Calculated properties

| formula | space group | case | method | result |
|---|---|---|---|---|
| In4 Mg3 Pt4 | Immm | - | DFT (r2SCAN) | 450 nm reflectance 63 %; 550 nm reflectance 65 %; 633 nm reflectance 71 %; 650 nm reflectance 72 % |
| C4 Fe1 La2 | Ibam | - | DFT (r2SCAN) | La 5d electron count per atom (filled states) 1.8; mean energy of the filled lanthanum 5d states measured from the Fermi level -3.20 eV; La 4f electron count per atom (filled states) 0.2; mean energy of the filled lanthanum 4f states measured from the Fermi level -2.17 eV; Fe 3d electron count per atom (filled states) 6.6; mean energy of the filled iron 3d states measured from the Fermi level -2.50 eV |
| Ba2 S4 Sn1 | Pna2$_{1}$ | - | r²SCAN+rVV10 | enthalpy of formation -1.7 eV/atom |
| Cs1 Mg2 P3 Zn2 | Pmmm | - | DFT (r2SCAN) | Cs 5p electron count per atom (filled states) 6.0; Cs 5p-band center vs. VBM (occupied states) -8.67 eV; Zn 3d electron count per atom (filled states) 10; Zn 3d-band center vs. VBM (occupied states) -6.85 eV; P 3p electron count per atom (filled states) 4.8; P 3p-band center vs. VBM (occupied states) -2.03 eV |
| C$_{18}$H$_{14}$CuN$_{8}$ | P$\bar{1}$ | - | r²SCAN+rVV10 | ratio of bulk to shear moduli (K/G) 3.04; compressional wave velocity 3.24 km s⁻¹; transverse elastic wave velocity v$_{t}$ 1.55 km s⁻¹; average sound velocity 1.74 km s⁻¹; Debye temperature T$_{D}$ 236 K; minimum lattice contribution to the thermal conductivity 0.73 W/mK |
| Co1 Cr1 Cu1 O4 | P4$_{1}$22 | - | r²SCAN+U shifted to the HSE06 gap | refractive index in the long-wavelength limit 2.53; electronic part of the relative permittivity (ε$_{el}$) 6.40; real refractive index (589 nm) 3.00; Δn (long-wavelength limit) 0.006; birefringence Δn at 589 nm 0.088; direct absorption onset at α = 1 μm⁻¹ 2.25 eV |
| Co2 Fe5 | C2/m | - | DFT (r2SCAN) | average Bader volume per Fe atom 11.4 Å3; average Bader volume per Co atom 11.6 Å3 |
| Ca1 Fe1 O7 P2 | P$\bar{1}$ | - | r²SCAN+U | average Bader volume per Ca atom 12.1 Å3; average Bader volume per Fe atom 10.0 Å3; average Bader volume per P atom 2.8 Å3; average Bader volume per O atom 14.2 Å3 |
| La8 P3 S1 Se4 | R$\bar{3}$m | - | r²SCAN+rVV10 | interband part of Im ε(ω) at a photon energy of 0.5 eV 23; interband part of Im ε(ω) at a photon energy of 0.75 eV 10; interband part of Im ε(ω) at a photon energy of 1 eV 3.1; interband part of Im ε(ω) at a photon energy of 1.25 eV 1.5; interband part of Im ε(ω) at a photon energy of 1.5 eV 0.97; interband part of Im ε(ω) at a photon energy of 2 eV 1.1 |
| Pu1 Si1 | Pnma | - | DFT (r2SCAN) | wavelength of the reflectance dip 560 nm; reflectance at the dip minimum 42 % |
| Ba4 O10 Ru3 | Cmce | - | DFT (r2SCAN) | mean Bader charge on barium atoms 1.60 e; mean Bader charge on ruthenium atoms 1.72 e; mean Bader charge on oxygen atoms -1.16 e |
| PdCu3Al2 | C2/m | - | DFT (r2SCAN) | C$_{abs}$/V of a small sphere in water (400–700 nm) 22 μm²/μm³; C$_{abs}$/V of a small sphere in water (700–1350 nm) 3.0 μm²/μm³ |
| Fe1 K1 Se2 | C2/c | - | r²SCAN+rVV10 | energy separation to the next valence band of the same spin 0.29 eV |
| Sr3Zn2Ga3 | Cmcm | - | DFT (r2SCAN) | hyperbolic bandwidth 0.00 eV; avg. Im ε$_{inter}$ for λ from 800 to 2500 nm 29 |
| C$_{4}$H$_{6}$CuO$_{5}$ | Pmn2$_{1}$ | - | r²SCAN+rVV10 | in-plane conduction-band effective mass 5.3 mₑ; electron DOS effective mass 8.5 mₑ; effective DOS N$_{c}$ (T = 300 K) 6.2e+20 per cm³; ΔE to next CB (same spin) 0.00 eV; energy separation to the opposite-spin conduction band minimum 2.45 eV; hole effective mass m$_{p}$* 16 mₑ |
| Cu2 Fe1 Pt5 | I4/mmm | - | DFT (r2SCAN) | 450 nm reflectance 64 %; 550 nm reflectance 69 %; 633 nm reflectance 68 %; 650 nm reflectance 68 % |
| Ag1 Hf1 Pd1 Ti1 | P4mm | - | DFT (r2SCAN) | mean Bader charge on hafnium atoms 0.88 e; mean Bader charge on titanium atoms 0.83 e; mean Bader charge on palladium atoms -1.04 e; mean Bader charge on silver atoms -0.67 e |
| Y4SbTe3 | Pm-3m | - | r²SCAN+rVV10 | bulk modulus B$_{0}$ 69 GPa |
| B2 Fe2 Rh5 Zn1 | P4/mbm | - | DFT (r2SCAN) | Rh–B nearest-neighbor distance 2.10 Å; Rh–Zn nearest-neighbor distance 2.53 Å; Fe–B nearest-neighbor distance 2.54 Å |
| Ru5 Sc6 Si1 | Cmmm | - | DFT (r2SCAN) | shear modulus 61.9 GPa; modulus of elasticity 162 GPa; Poisson's ratio 0.31; D$_{calc}$ 6.75 g/cc; bulk modulus 144 GPa; elastic anisotropy index Aᵁ 0.04 |
| In1 Na2 Sc1 Se4 | P2/m | - | DFT (r2SCAN) | Sc 3d electron count per atom (filled states) 1.5; In 5s electron count per atom (filled states) 1.0; In 5s-band center vs. VBM (occupied states) -5.58 eV; In 5p electron count per atom (filled states) 1.6; Se 4p electron count per atom (filled states) 4.9; Se 4p-band center vs. VBM (occupied states) -1.76 eV |
| Ag1 Cs1 F6 Tc1 | P$\bar{3}$1c | - | DFT (r2SCAN) | maximum local spin magnetic moment μ$_{spin}$ within a sphere 1.74 μ_B |
| Ba2 Cd1 O6 Ru1 | C2/m | 99Ru Mössbauer spectrum | DFT (r2SCAN) | ruthenium isomer shift referenced to metallic ruthenium 0.29 mm/s; Ru quadrupole interaction eQV_zz 0.03 mm/s; V$_{zz}$ at the Ru nucleus 0.37 ×10²¹ V/m²; Ru-site field-gradient asymmetry parameter 0.52 |
| Br1 N3 Pb1 | Pnma | - | DFT (r2SCAN) | ratio of bulk to shear moduli (K/G) 1.78; compressional wave velocity 2.93 km s⁻¹; transverse elastic wave velocity v$_{t}$ 1.66 km s⁻¹; average sound velocity 1.84 km s⁻¹; Debye temperature T$_{D}$ 205 K; minimum lattice contribution to the thermal conductivity 0.49 W/mK |